DFT results

r2SCAN+rVV10 with HSE06 band edges run on 2H-tungsten disulphide (P63/mmc), Bi_W defect (remark: a charge may not be stable; this method missed its lab check) finished: lowest value of q among the stable charge states = -2 e
PBEsol + Landauer transport run on bcc Mo(110) / about 10 Å of melt-quenched TaN / fcc Cu(111) junction, the lowest in energy of 3 small samples, listed from the bottom up, matched at 11:14 surface cells, strained by up to 1.7%, each crystal's close-packed rows turned from the last one's by 4° (remark: the same calculation in r2SCAN missed its lab check on sharp joins of pure metals; a learned potential made the glass) finished: resistance-area product = 4.00 fΩ m², electron reflection coefficient R (mean), bottom Mo side incidence = 82.8 %, average electron reflection coefficient, incident from the top Cu = 81.6 %, Landauer conductance divided by cross-sectional area = 0.2055 ×10¹⁵ S/m²
optB86b-vdW run on a bilayer of α-In2Se3-type Ga2Se3 (fourfold side down) in AbBcA BcCaB stacking, sites lettered from the bottom, anions in capitals (remark: not checked against measurements; rough, as the gap is nearly or fully closed) finished: VBM relative to the vacuum level above = -6.139 eV, E_CBM − E_vac (top side) = -6.081 eV
ωB97M-V//ωB97X-D3(BJ) run on gas-phase reaction e + HCOF → HCO + F⁺ + 2e (remark: not checked against measurements) finished: 0 K thermochemical limit for the reaction = 22.59 eV
DFT (PBEsol) run on rutile TiO2 with 1 Mg_Ti and 1 V_O per 8-f.u. cell, coherent (101) epitaxy on RuO2, most stable of the configurations tested, P1, ideal rutile setting, single-domain state at 0 K, strain held fixed (remark: the same calculation in r2SCAN+rVV10 missed its lab check; for one orientation of the dopants; the cell is polar, so this may be a frozen ferroelectric's response; r2SCAN+rVV10 missed a lab check of how strain shifts anatase's soft mode; undoped rutile TiO2 comes out much too soft) finished: field-induced polarization perpendicular to the film at 1 MV/cm, for the softer field polarity = 7.87 μC/cm², electrostatic energy density stored at 1 MV/cm in the dielectrically softer direction along the film normal = 3.88 J/cm³
RPA+rSE@PBEsol//r2SCAN+rVV10 run on HBr on the Si(100)-(2×1):H surface, one H on every dimer atom, associative (non-dissociative) adsorption at 0.85 nm⁻² (remark: not checked against measurements) finished: binding energy to the surface (negative if bound) = -0.17 eV
ωB97M-V//ωB97X-D3(BJ) run on gaseous CoClBr, name: bromochlorocobalt (remark: not checked against measurements) finished: IE_v = 10.65 eV, AIE = 10.61 eV, vertical electron affinity = 2.54 eV, adiabatic electron affinity Eea = 2.60 eV, vertical detachment energy (VDE) of the anion = 2.71 eV
r2SCAN+rVV10 run on hexafluorobutadiene adsorbed on amorphous InGaZnO4 with 6.9 OH per nm², associative (non-dissociative) adsorption at 0.86 nm⁻² (remark: electrons probably enter the slab's conduction band, so it's sensitive to the cell and method; a lower structure may have been missed; one small patch, and a learned potential made the glass; the surface is metastable, as it has a lower form; a bond of the surface opens) finished: shortest C(adsorbate)-O(surface) bond length = 1.32 angstrom, d_min(H···F) for O-H···F hydrogen bonds donated by the surface = 2.10 angstrom, largest change in C-C bond length on adsorption = 0.185 angstrom, largest C-F bond length change upon adsorption = 0.087 angstrom
HSE06 on r2SCAN geometries (VASP) run on cubic aluminum antimonide (F-43m), substitutional Ga on the Al site at the (111) intrinsic stacking fault, charge q = 0, vs. the same site in the bulk crystal (remark: not checked against measurements) finished: segregation energy in a hexagonally stacked layer 0.5 Å from the fault centre towards the cation face = 0.007 eV, relative energy of the site in a hexagonally stacked layer 3.1 Å from the fault centre towards the anion-terminated face = 0.004 eV
ωB97M-V//ωB97X-D3(BJ) run on unimolecular decomposition of the isolated Nb(OH)2 cation to Nb(OH) + OH⁺ (remark: not checked against measurements) finished: dissociation energy at 0 K = 11.58 eV
r2SCAN+rVV10 run on Pca2_1 HfO2 (011) slab in vacuum (8 cation layers), polar axis along c, bare slab, optimized in-plane lattice constants, areas and face labels from the as-cut cell and its polarization (remark: not checked against measurements; the film left that phase as it relaxed, and what it became depends on the search) finished: lower principal in-plane strain from the bulk's lattice (positive if tensile) = -5.51 %, higher principal in-plane strain from the bulk's lattice (positive if tensile) = 2.85 %, energy gained by relaxing the in-plane lattice = 108.6 meV per cation
HSE06-D3(BJ)//r2SCAN+rVV10 run on fluorinated bixbyite In2O3(111), with 3.4 F per nm², ligand transfer F* + BCl3 → Cl* + BFCl2, which hands Cl to a top In atom (originally bonded to 3 O and 3 F), 1.78 nm² cell (remark: r2SCAN+rVV10 missed its lab check on barriers; a higher saddle may lie on the way; a lower path may exist; the barrier may be largely the molecule's release from another site) finished: activation energy from the adsorbed state = 1.49 eV, apparent activation barrier relative to the separated reactants = -0.47 eV, reverse barrier height referenced to the adsorbed products = 0.90 eV, overall energy barrier, desorption included (largest energy rise from any state to any later state) = 1.53 eV